crystal & case & functional & remark & ΔEB(O 1s, initial state) with respect to the pristine-film O average [eV] & change in the atom's initial-state O 1s binding energy on introducing the defect [eV] \\
\hline
a-InGaZnO (In:Ga:Zn = 1:3:6) & O atom (bonded to 2 Ga and 2 Zn; 3.07 Å from the defect) at an O vacancy (charge 0; the missing O was bonded to 2 Ga and 2 Zn; nearest metals Ga at 1.5 Å, Zn at 1.6 Å, Zn at 2.3 Å, Ga at 2.7 Å and Ga at 3.5 Å) & r2SCAN & not checked against measurements; a learned potential made the glass; with the core hole its sign may differ & 0.86 & -0.19 \\
amorphous oxide of In and Ga in the atomic ratio 2:1 & O atom (bonded to 4 In; 3.40 Å from the defect) at interstitial H (charge +1; as a hydroxyl; nearest metals In at 2.3 Å, In at 2.5 Å, In at 2.8 Å, In at 2.8 Å and In at 2.8 Å) & r2SCAN & not checked against measurements; a learned potential made the glass; without the cell's charged background, about 0.2 eV higher per unit of positive charge; with the core hole its sign may differ & 0.13 & 0.00 \\
amorphous In-Ga-Zn oxide (In:Ga:Zn = 5:1:6) & O atom (bonded to 2 In and 2 Zn; 3.64 Å from the defect) (the higher in shift of 2 such) at an O vacancy with one H 3.2 Å away (charge -1; as H on metal; the missing O was bonded to 1 In, 1 Ga and 1 Zn; the metals nearest to the vacant site are In at 1.7 Å, In at 2.0 Å, In at 2.3 Å, Zn at 2.3 Å and Zn at 3.7 Å) & r2SCAN & not checked against measurements; a learned potential made the glass; the structure isn't a minimum in HSE06; metals trap two of the electrons, and in HSE06 such forms are almost never as stable as charge +1; without the cell's charged background, about 0.2 eV higher per unit of positive charge; with the core hole its sign may differ & 0.54 & 0.14 \\
a-Ga2O3 & O atom (bonded to 4 Ga; to 3 Ga without the defect; 2.11 Å from the defect) at an O vacancy holding one H (charge -1; as H on metal; the missing O was bonded to 3 Ga; nearest metals Ga at 1.7 Å, Ga at 1.7 Å, Ga at 2.0 Å, Ga at 3.3 Å and Ga at 3.3 Å) & r2SCAN & not checked against measurements; a learned potential made the glass; metals trap two of the electrons; without the cell's charged background, about 0.2 eV higher per unit of positive charge; with the core hole its sign may differ & -0.11 & 0.09 \\
a-InGaZnO (In:Ga:Zn = 3:2:1) & O atom (bonded to 2 In and 2 Ga; to 1 In and 2 Ga without the defect; 2.56 Å from the defect) at an O vacancy holding one H (charge -1; as H on metal; the missing O was bonded to 1 In, 1 Ga and 1 Zn; nearest metals In at 1.9 Å, Ga at 2.0 Å, Zn at 2.4 Å, In at 2.5 Å and Ga at 3.0 Å) & r2SCAN & not checked against measurements; a learned potential made the glass; it may ionize in a larger cell; metals trap two of the electrons, and in HSE06 such forms are almost never as stable as charge +1; includes a lasting rearrangement of the glass; without the cell's charged background, about 0.2 eV higher per unit of positive charge; with the core hole its sign may differ & -0.05 & 0.30 \\
a-InGaZnO (In:Ga:Zn = 4:1:1) & O atom (bonded to 2 In and 1 Ga; to 3 In without the defect; 3.83 Å from the defect) at interstitial H (charge +1; as a hydroxyl; nearest metals Ga at 2.6 Å, In at 2.6 Å, In at 2.8 Å, In at 3.0 Å and In at 3.3 Å) & r2SCAN & not checked against measurements; a learned potential made the glass; the structure isn't a minimum in HSE06; includes a lasting rearrangement of the glass; without the cell's charged background, about 0.2 eV higher per unit of positive charge; with the core hole its sign may differ & -0.25 & 0.28 \\
amorphous oxide of In and Zn in the atomic ratio 5:1 & O atom (bonded to 3 In; 3.27 Å from the defect) at an O vacancy holding two H (charge +2; as one H on metal and a hydroxyl; the missing O was bonded to 3 In; nearest metals In at 1.9 Å, In at 2.2 Å, In at 2.7 Å, In at 3.1 Å and In at 3.3 Å) & r2SCAN & not checked against measurements; a learned potential made the glass; without the cell's charged background, about 0.2 eV higher per unit of positive charge; with the core hole its sign may differ & -0.09 & 0.04 \\
InGaZnO4 quenched into the amorphous state at 3 K ps⁻¹ & O atom (bonded to 3 In and 1 Zn; 2.98 Å from the defect) at an O vacancy with one H 2.9 Å away (charge -1; as H on metal; the missing O was bonded to 3 In; the metals nearest to the vacant site are In at 1.9 Å, In at 1.9 Å, In at 2.0 Å, Zn at 2.9 Å and Ga at 3.5 Å) & r2SCAN & not checked against measurements; a learned potential made the glass; metals trap two of the electrons, and in HSE06 such forms are almost never as stable as charge +1; includes a lasting rearrangement of the glass; without the cell's charged background, about 0.2 eV higher per unit of positive charge; with the core hole its sign may differ & 0.29 & -0.26 \\
a-InGaZnO (In:Ga:Zn = 2:3:1) & O atom (bonded to 3 Ga; 2.76 Å from the defect) at an O vacancy holding two H (charge +2; as one H on metal and a hydroxyl; the missing O was bonded to 1 In, 2 Ga and 1 Zn; nearest metals Ga at 1.8 Å, Ga at 2.3 Å, In at 2.4 Å, Zn at 2.8 Å and Ga at 3.4 Å) & r2SCAN & not checked against measurements; a learned potential made the glass; without the cell's charged background, about 0.2 eV higher per unit of positive charge; with the core hole its sign may differ & 0.73 & 0.26 \\
amorphous oxide of In and Zn in the atomic ratio 1:3 & O atom (bonded to 1 In and 3 Zn; 3.32 Å from the defect) at interstitial H (charge +1; as a hydroxyl; nearest metals Zn at 2.3 Å, Zn at 2.4 Å, In at 2.7 Å, Zn at 2.9 Å and Zn at 3.2 Å) & r2SCAN & not checked against measurements; a learned potential made the glass; includes a lasting rearrangement of the glass; without the cell's charged background, about 0.2 eV higher per unit of positive charge; with the core hole its sign may differ & 0.13 & 0.02 \\
amorphous In-Zn oxide (In:Zn = 1:5) & O atom (bonded to 4 Zn; 3.09 Å from the defect) at an O vacancy with one H 3.5 Å away (charge -1; as H on metal; the missing O was bonded to 1 In and 3 Zn; the metals nearest to the vacant site are In at 1.6 Å, Zn at 1.9 Å, Zn at 2.6 Å, Zn at 2.6 Å and Zn at 3.0 Å) & r2SCAN & not checked against measurements; a learned potential made the glass; metals trap two of the electrons, and in HSE06 such forms are almost never as stable as charge +1; includes a lasting rearrangement of the glass; without the cell's charged background, about 0.2 eV higher per unit of positive charge; with the core hole its sign may differ & 0.16 & 0.00 \\
amorphous oxide of Ga and Zn in the atomic ratio 1:2 & O atom (bonded to 4 Zn; 3.65 Å from the defect) at an O vacancy (charge +2; the missing O was bonded to 4 Zn; nearest metals Zn at 1.9 Å, Zn at 2.1 Å, Zn at 2.4 Å, Zn at 3.0 Å and Zn at 3.3 Å) & r2SCAN & not checked against measurements; a learned potential made the glass; without the cell's charged background, about 0.2 eV higher per unit of positive charge; with the core hole its sign may differ & 0.47 & -0.04 \\
a-InGaZnO (In:Ga:Zn = 1:4:1) & O atom (bonded to 3 Ga; 3.49 Å from the defect) at interstitial H (charge -1; as a hydroxyl; nearest metals Ga at 2.5 Å, Ga at 2.7 Å, In at 2.7 Å, In at 2.7 Å and Zn at 2.8 Å) & r2SCAN & not checked against measurements; a learned potential made the glass; metals trap two of the electrons, and in HSE06 such forms are almost never as stable as charge +1; includes a lasting rearrangement of the glass; without the cell's charged background, about 0.2 eV higher per unit of positive charge; with the core hole its sign may differ & 0.59 & 0.02 \\
amorphous In-Zn oxide (In:Zn = 1:2) & O atom (bonded to 3 In and 1 Zn; 2.97 Å from the defect) at interstitial H (charge -1; as a hydroxyl; nearest metals Zn at 2.2 Å, Zn at 2.4 Å, Zn at 2.5 Å, In at 2.7 Å and In at 2.7 Å) & r2SCAN & not checked against measurements; a learned potential made the glass; metals trap two of the electrons, and in HSE06 such forms are almost never as stable as charge +1; includes a lasting rearrangement of the glass; without the cell's charged background, about 0.2 eV higher per unit of positive charge; with the core hole its sign may differ & 0.21 & 0.28 \\
amorphous oxide of In and Ga in the atomic ratio 1:5 & O atom (neighbours Ga at 1.88 Å (which has 4 O), Ga at 1.90 Å (4 O), Ga at 1.93 Å (4 O); 3.81 Å from the defect) at an O vacancy (charge +2; the missing O was bonded to 3 Ga; nearest metals Ga at 1.7 Å, Ga at 2.1 Å, Ga at 2.2 Å, Ga at 2.5 Å and Ga at 3.3 Å) & r2SCAN & not checked against measurements; a learned potential made the glass; without the cell's charged background, about 0.2 eV higher per unit of positive charge; with the core hole its sign may differ & 0.76 & 1.02 \\
amorphous Ga-Zn oxide (Ga:Zn = 5:1) & O atom (bonded to 3 Ga; 3.73 Å from the defect) at interstitial H (charge -1; as a hydroxyl; nearest metals Zn at 2.3 Å, Ga at 2.3 Å, Ga at 2.4 Å, Ga at 2.7 Å and Ga at 3.0 Å) & r2SCAN & not checked against measurements; a learned potential made the glass; metals trap two of the electrons; includes a lasting rearrangement of the glass; without the cell's charged background, about 0.2 eV higher per unit of positive charge; with the core hole its sign may differ & -0.38 & -0.22 \\
amorphous In2O3 & O atom (bonded to 4 In; 2.76 Å from the defect) at an O vacancy (charge +2; the missing O was bonded to 4 In; nearest metals In at 2.4 Å, In at 2.4 Å, In at 2.4 Å, In at 2.5 Å and In at 3.1 Å) & r2SCAN & not checked against measurements; a learned potential made the glass; without the cell's charged background, about 0.2 eV higher per unit of positive charge; with the core hole its sign may differ & -0.41 & 0.27 \\
amorphous oxide of In and Ga in the atomic ratio 1:2 & O atom (bonded to 2 In and 1 Ga; 2.99 Å from the defect) at interstitial H (charge +1; as a hydroxyl; nearest metals Ga at 2.5 Å, Ga at 2.6 Å, Ga at 2.8 Å, Ga at 2.9 Å and In at 3.1 Å) & r2SCAN & not checked against measurements; a learned potential made the glass; includes a lasting rearrangement of the glass; without the cell's charged background, about 0.2 eV higher per unit of positive charge; with the core hole its sign may differ & 0.03 & 0.16 \\
a-InGaZnO (In:Ga:Zn = 1:2:1) & O atom (bonded to 1 In, 1 Ga and 1 Zn; 4.00 Å from the defect) at interstitial H (charge -1; as H on metal; nearest metals Ga at 1.6 Å, Ga at 1.8 Å, Ga at 2.8 Å, In at 3.0 Å and Ga at 3.2 Å) & r2SCAN & not checked against measurements; a learned potential made the glass; usually not the lowest form at this charge; without the cell's charged background, about 0.2 eV higher per unit of positive charge; with the core hole its sign may differ & -0.17 & 0.04 \\
amorphous In-Ga-Zn oxide (In:Ga:Zn = 5:1:3) & O atom (bonded to 3 In and 1 Zn; 3.19 Å from the defect) at an O vacancy with one H 2.5 Å away (charge -1; as H on metal; the missing O was bonded to 3 In and 1 Zn; the metals nearest to the vacant site are In at 1.6 Å, In at 1.8 Å, Zn at 2.7 Å, In at 2.7 Å and In at 3.3 Å) & r2SCAN & not checked against measurements; a learned potential made the glass; metals trap two of the electrons, and in HSE06 such forms are almost never as stable as charge +1; without the cell's charged background, about 0.2 eV higher per unit of positive charge; with the core hole its sign may differ & 0.17 & -0.24 \\
amorphous oxide of In and Ga in the atomic ratio 1:1 & O atom (bonded to 2 In and 1 Ga; 3.36 Å from the defect) at an O vacancy holding two H (charge +2; as one H on metal and a hydroxyl; the missing O was bonded to 3 Ga; nearest metals Ga at 1.9 Å, Ga at 2.0 Å, Ga at 2.4 Å, In at 3.3 Å and Ga at 3.3 Å) & r2SCAN & not checked against measurements; a learned potential made the glass; without the cell's charged background, about 0.2 eV higher per unit of positive charge; with the core hole its sign may differ & 0.30 & 0.30 \\
amorphous oxide of Ga and Zn in the atomic ratio 1:1 & O atom (bonded to 2 Ga and 1 Zn; 3.31 Å from the defect) at an O vacancy holding one H (charge +1; as H on metal; the missing O was bonded to 2 Ga and 2 Zn; nearest metals Ga at 1.8 Å, Ga at 2.1 Å, Zn at 2.4 Å, Zn at 2.4 Å and Zn at 3.5 Å) & r2SCAN & not checked against measurements; a learned potential made the glass; without the cell's charged background, about 0.2 eV higher per unit of positive charge; with the core hole its sign may differ & -0.22 & 0.03 \\
amorphous oxide of Ga and Zn in the atomic ratio 1:5 & O atom (bonded to 4 Zn; 3.48 Å from the defect) at interstitial H (charge +1; as a hydroxyl; nearest metals Zn at 2.5 Å, Zn at 2.5 Å, Zn at 2.6 Å, Zn at 2.8 Å and Zn at 2.9 Å) & r2SCAN & not checked against measurements; a learned potential made the glass; includes a lasting rearrangement of the glass; without the cell's charged background, about 0.2 eV higher per unit of positive charge; with the core hole its sign may differ & -0.14 & -0.31 \\
amorphous oxide of Ga and Zn in the atomic ratio 2:1 & O atom (bonded to 3 Ga; 3.59 Å from the defect) at interstitial H (charge +1; as a hydroxyl; nearest metals Ga at 2.3 Å, Zn at 2.6 Å, Zn at 2.6 Å, Ga at 3.0 Å and Zn at 3.3 Å) & r2SCAN & not checked against measurements; a learned potential made the glass; without the cell's charged background, about 0.2 eV higher per unit of positive charge; with the core hole its sign may differ & 0.12 & 0.02 \\
a-InGaZnO (In:Ga:Zn = 1:1:2) & O atom (bonded to 1 In, 1 Ga and 2 Zn; 3.88 Å from the defect) at an O vacancy holding one H (charge +1; as H on metal; the missing O was bonded to 2 Ga and 1 Zn; nearest metals Ga at 1.8 Å, Zn at 2.2 Å, Ga at 2.9 Å, Zn at 3.1 Å and Zn at 3.2 Å) & r2SCAN & not checked against measurements; a learned potential made the glass; includes a lasting rearrangement of the glass; without the cell's charged background, about 0.2 eV higher per unit of positive charge; with the core hole its sign may differ & -0.43 & -0.04 \\
amorphous oxide of In and Zn in the atomic ratio 2:1 & O atom (bonded to 3 In and 1 Zn; 3.20 Å from the defect) at an O vacancy holding two H (charge 0; as two H on metals; the missing O was bonded to 4 In; nearest metals In at 1.7 Å, In at 2.4 Å, In at 2.4 Å, In at 2.8 Å and Zn at 3.7 Å) & r2SCAN & not checked against measurements; a learned potential made the glass; includes a lasting rearrangement of the glass; with the core hole its sign may differ & -0.14 & 0.09 \\
a-InGaZnO (In:Ga:Zn = 2:1:2) & O atom (bonded to 2 In, 1 Ga and 1 Zn; 2.34 Å from the defect) at interstitial H (charge +1; as a hydroxyl; nearest metals Zn at 2.3 Å, Ga at 2.5 Å, Zn at 2.5 Å, In at 2.7 Å and Ga at 2.9 Å) & r2SCAN & not checked against measurements; a learned potential made the glass; without the cell's charged background, about 0.2 eV higher per unit of positive charge; with the core hole its sign may differ & -0.69 & -0.06 \\
a-InGaZnO (In:Ga:Zn = 3:1:2) & O atom (bonded to 2 Ga and 2 Zn; 3.37 Å from the defect) at an O vacancy (charge +2; the missing O was bonded to 2 In, 1 Ga and 1 Zn; nearest metals In at 1.9 Å, Ga at 2.0 Å, In at 2.6 Å, In at 2.9 Å and Zn at 3.2 Å) & r2SCAN & not checked against measurements; a learned potential made the glass; includes a lasting rearrangement of the glass; without the cell's charged background, about 0.2 eV higher per unit of positive charge; with the core hole its sign may differ & 0.39 & -0.03 \\